First-principles data

| formula | symmetry | method | formation energy [eV/atom] |
|---|---|---|---|
| Ga3Lu5O | I4/mcm, #140 | DFT (r2SCAN) | -1.23 |